Simulation summary

With ωB97X-D3(BJ), we obtain for the transition state of the gas-phase ligand exchange TaH3Cp2 + SiH2Cl2 → TaH2Cp2Cl + SiH3Cl (on the singlet potential energy surface) a length of the breaking Ta–H bond of 2.31 Å, a MBO of the breaking Ta–H bond of 0.18, a length of the breaking Si–Cl bond of 2.45 Å, a MBO of the breaking Si–Cl bond of 0.47, a bond-forming Ta···Cl distance of 2.78 Å and a Mayer bond order of the incipient Ta···Cl bond of 0.49.